Calculations on a substitutional calcium impurity at the tin site in cassiterite (SnO2) (net charge -1, electron spin 1/2, roughly Cs local symmetry) with PBEsol on HSE06 geometries yield a total calcium spin population of 0.00 electrons, a total oxygen spin population of 1.03 electrons and a total tin spin population of -0.03 electrons.
Calculations on an In atom (neighbours O at 2.07, 2.09, 2.14 and 2.27 Å; H at 1.98 Å; nearest metal Zn at 3.17 Å; 1.98 Å from the defect) at an O vacancy with one H 2.6 Å away (charge -1; as H on metal; the missing O was bonded to 2 In and 1 Zn; the metals nearest to the vacant site are In at 1.5 Å, In at 1.9 Å, Zn at 3.3 Å, Zn at 3.4 Å and Zn at 3.5 Å) in low-density amorphous InGaZnO4 (5.53 g/cm³) with HSE06 ΔSCF on r²SCAN geometries (remark: not checked against measurements; a learned potential made the glass; the structure isn't a minimum in HSE06; metals trap two of the electrons, and in HSE06 such forms are almost never as stable as charge +1; without the cell's charged background, about 0.2 eV higher per unit of positive charge) yield an In 3d core-level binding energy shift relative to the In average in the defect-free film of 0.05 eV.
With RPBE, we obtain for a single Cu adatom at a B step (with a triangular microfacet) of Pd(111) (remark: the same calculation in r2SCAN+rVV10 missed its lab check on metal adatoms; the slab's magnetism may be an artefact) an E_ads(step foot) relative to the gas-phase atom (negative = exothermic) of -2.952 eV.
Calculations on the aqueous conversion of [Cu(C8H4O4)(H2O)5] (octahedral, doublet, ligand bound by 1 carboxyl O) to [Cu(C8H4O4)(H2O)2] (square planar, doublet, ligand bound by 2 carboxyl O) (balanced by liquid water; ligand, in any protonation state: phthalate) with PBE0-D3(BJ)/SMD//B3LYP-D4 with no outer waters (remark: not checked against measurements) yield a standard Gibbs free energy change at 25 °C of -9.6 kJ/mol.
With DFT (r2SCAN), we obtain for crystalline germanium (Fd-3m) doped to 1.4×10²¹ cm⁻³ with substitutional zinc (3.12 atomic percent) (periodic dopants in the neutral charge state, undoped r2SCAN lattice vectors, spin-orbit effects omitted, bottom of the conduction band taken at L) (remark: not checked against measurements) a scattering potential of the dopant for valence band holes (product of cell volume and r.m.s. matrix element, wave vector change 0.78 Å⁻¹, 0.40 eV from the band edge) of 150 eV Å³.
With HSE06-D3(BJ)//r²SCAN+rVV10 with a ωB97M-V cluster correction, we obtain for the reaction O-TiBr3* + H2O → O-TiBr2(OH)* + HBr (co-reactant's ligand exchange; following O-H* + TiBr4 → O-TiBr3* + HBr; the grafted Ti is bonded to one O of the surface) on (101) surface of α-cristobalite SiO2 with 4.9 Q³ silanols per nm² (1.63 nm² surface cell) (remark: not checked against measurements) a reactant E_ad (negative for exothermic adsorption) of -1.04 eV, a ΔE from infinitely separated reactants to infinitely separated products of 0.01 eV, a net energy change for adsorption plus surface reaction, starting from separated reactants and excluding product desorption of -0.38 eV and a ΔE for desorption of the volatile product of 0.39 eV.
With DFT (r2SCAN), we obtain for an O vacancy (charge +1) in amorphous oxide of In and Ga in the atomic ratio 1:1 (remark: not checked against measurements; a learned potential made the glass; such forms are almost never the stable ones; some sites may ionize in a larger cell; some sites aren't minima in HSE06) a σ of the entire EPR pattern (In, Ga and H hfs), avg. of 27 sites of 220.6 mT, a lowest root-mean-square width of the overall ESR hyperfine envelope from In, Ga and H nuclei among 27 sites of 48.5 mT, a total In, Ga and H hyperfine broadening of the ESR signal (1σ), highest of 27 sites of 784.3 mT and a site-to-site variability (1σ) of the overall EPR envelope width, taken as a standard deviation, from In, Ga and H hyperfine structure (27 sites) of 194.9 mT.
Calculations on barium fluoride (BaF2) (#225) (fluorite lattice, pulled along [110], free to deform laterally and in shear) with DFT (r2SCAN) yield a strain energy at 1% tensile strain of 0.4 meV/atom, a strain energy at 2.5% tensile strain of 2.6 meV/atom, a strain energy at 5% tensile strain of 10.0 meV/atom, a strain energy at 7.5% tensile strain of 21.9 meV/atom, a strain energy at 10% tensile strain of 37.7 meV/atom and a strain energy at 12.5% tensile strain of 56.8 meV/atom.
Calculations on a substitutional scandium impurity at the hafnium site neighboring a substitutional nitrogen impurity at the oxygen site in monoclinic HfO2 (charge +1, spin 1/2, on the O site with 3 Hf at a mean 2.08 Å, about C1 symmetry, nucleus: Sc with 6 O at 2.05 to 2.26 Å and 1 N at 2.13 Å, part of the defect, 2.13 Å from the atom with the most spin) with DD-PBE0 on HSE06 geometries (remark: not checked against measurements) yield a C_Q(⁴⁵Sc) of 21.8 MHz.
Calculations on dmap adsorbed on Al-terminated Ni2Al3(10-11) (dmap: 1-dimethylamino-2-propoxide) with rev-vdW-DF2 yield a nearest surface Al distance from adsorbate O of 1.94 Å, a nearest surface Al distance from adsorbate N of 2.28 Å, a d_max(C-C) within the adsorbate of 1.53 Å, an adsorbate C–O bond length of 1.43 Å and a max. C-N bond length (adsorbate) of 1.50 Å.
With ωB97X-D3(BJ), we obtain for the reactant complex of the gas-phase oxidative addition Mo(C6H6)(CO)2 + Si2H6 → Mo(C6H6)(SiH3)2(CO)2 (singlet) an entropy relative to the separated reactants at 298 K and 1 bar of -165.1 J/(mol K), a molybdenum–hydrogen interatomic distance for the additional bond joining the reactants of 1.72 Å, a Mayer bond order of the additional Mo–H bond between the two reactants of 0.59 and a Hirshfeld group charge Q of the atoms originating from the first reactant of 0.25 e.
With r²SCAN+rVV10, we obtain for pseudomorphic Re/c-TaN(100) with a clean substrate surface (remark: this method missed its lab check on wetting; includes a change of the substrate itself; a soft, vacancy-free slab, unlike the real crystal) an energy per atom to add ML 3, referenced to strain-free bulk metal of 0.15 eV.
Calculations on a Zn atom (bonded to 5 O; 2.93 Å from the defect) at an O vacancy holding one H (charge -1; as H on metal; the missing O was bonded to 1 In, 1 Ga and 2 Zn; nearest metals In at 1.6 Å, Ga at 1.6 Å, Zn at 2.5 Å, Ga at 2.9 Å and Zn at 2.9 Å) in amorphous indium gallium zinc oxide with an atomic ratio of In:Ga:Zn = 1:1:2 with HSE06 on r²SCAN geometries (remark: such values missed their lab check; a learned potential made the glass; metals trap two of the electrons, and in HSE06 such forms are almost never as stable as charge +1) yield a QCC C_Q for Zn-67 of 15.1 MHz.
Calculations on the aqueous cleavage of the Ge-Ge bond of Ge(GeH3)(OH)2-GeH3 (a cluster model of germanium) by OH⁻ (4 further explicit waters, etchant at 1 mol/L, associative path) with ωB97M-V/SMD//B3LYP-D4 (remark: this method missed its lab check) yield an electronic energy of the product complex relative to the isolated reactants of -66.2 kJ/mol.
Calculations on the reaction OH(surface) + HF(g) → F(surface) + H2O(g) on reconstructed hydroxylated tetragonal SrTiO3(001), SrO-terminated, with OH bridging two Sr and lattice OH, after replacing 1.7 OH per nm² by F (surface unit cell of 1.21 nm²) with r²SCAN+rVV10 (remark: not checked against measurements) yield an average reaction energy from zero to this coverage of -0.80 eV and a mean reaction energy between 0.8 nm⁻² and this coverage of -0.79 eV.
Calculations on SiH(CH3)3* → Si(CH3)3* + H* on acac-precovered Ru(0001) (2.5 acac/nm²) (1.59 nm² cell, acac: acetylacetonate) with harmonic transition-state theory on RPBE//rev-vdW-DF2 (remark: the barrier may be far too high, as the top wasn't joined to the reactant; any barrier to entering the layer is left out; no saddle, as the path falls straight to the products; may be too fast, as any rise to the separated fragments isn't counted) yield a log10 of the reactive sticking coefficient at 300 °C, neglecting site blocking by the layer of -15.9.
With r²SCAN+rVV10//rev-vdW-DF2, we obtain for the reaction HfHCp(NH)* → HfCp(NH)* + H* on Hf/N-terminated HfN(100) (remark: the same calculation in rev-vdW-DF2 missed its lab check) a reaction barrier measured from the adsorbed reactant of 1.17 eV.
Calculations on a substitutional magnesium impurity at the zirconium site neighboring a substitutional chlorine impurity at the oxygen site in m-ZrO2 (charge 0, spin 1/2, on the O site with 3 Zr at a mean 2.09 Å, about C1 symmetry, nucleus: O with 2 Zr at 2.14 to 2.15 Å and 1 Mg at 2.33 Å, with the most spin) with DD-PBE0 on HSE06 geometries (remark: this charge is never the stable one) yield an isotropic hyperfine interaction with the oxygen-17 nucleus of -42.2 MHz, a ¹⁷O dipolar hyperfine coupling T (A∥ = a_iso + 2T) of -116 MHz, an e²qQ/h for ¹⁷O of -13.3 MHz and a Voronoi spin population of the atom of 0.754 electrons.
Calculations on O_i defect in amorphous Ga-Zn oxide, cation ratio Ga:Zn = 1:2 (at a site where it rests at charge 0 as a peroxide ion, with O bonded to Ga at 1.97 Å, Zn at 2.29 Å, and O bonded to Zn at 2.05 Å, Ga at 2.11 Å, Zn at 2.21 Å, Fermi level at the conduction band minimum, against ½O2) with hybrid DFT (HSE06) (remark: a learned potential made the glass; not checked against measurements, and a related check on crystals missed; a single hole may be bound too weakly; one site in one model) yield a ΔE_f (charge -1) of 0.01 eV.
Calculations on an In atom (bonded to 6 O; 2.64 Å from the defect) at interstitial H (charge +1; as a hydroxyl; nearest metals Ga at 2.5 Å, In at 2.6 Å, In at 2.8 Å, In at 3.1 Å and In at 3.3 Å) in amorphous indium gallium zinc oxide with an atomic ratio of In:Ga:Zn = 3:2:1 with DFT (r2SCAN) (remark: not checked against measurements; a learned potential made the glass; without the cell's charged background, about 0.2 eV higher per unit of positive charge; with the core hole its sign may differ) yield an In 1s XPS binding energy shift (initial-state approximation) referenced to the mean of all In sites in the defect-free film of 0.04 eV and an initial-state chemical shift of the In 1s XPS binding energy from the same atom's defect-free value of 0.34 eV.
Calculations on interstitial C in ZrB2 (P6/mmm) (most stable site, C next to 2 B, C taken from diamond) with DFT (r2SCAN) (remark: not checked against measurements) yield an E_sol (no ZPE) of 4.49 eV.
Calculations on the gas-phase protolysis Pt(acac)2 + (CH3)3CNH2 → Pt((CH3)3CNH)(acac) + Hacac (Hacac: acetylacetone (enol), acac: acetylacetonate) with ωB97X-D3(BJ) yield a ΔS‡(298 K, 1 bar) relative to separated reactants on the singlet surface of -178.6 J/(mol K) and a ΔZPVE from the separated reactants to the singlet TS of 0.3 kJ/mol.
Calculations on Zn on Al's site next to a vacancy of O in alpha-Al2O3 (R-3c) (charge 0, spin 1/2, about C1 symmetry, nucleus: O with 3 Al at 1.80 to 1.94 Å and 1 Zn at 2.17 Å, 2.17 Å from the atom with the most spin) with hybrid DFT (HSE06) (remark: the sign means little, as η is near 1) yield an e²qQ/h for ¹⁷O of 2.75 MHz and a η_Q of 0.91.
Calculations on the formation of Al(CH2)(CH3)Cl and OH from Al(CH3)2Cl and a free O atom via gas-phase abstraction with PW6B95-D3(BJ)//ωB97X-D3(BJ) yield a reaction enthalpy ΔH_r (298 K) of -13.7 kJ/mol.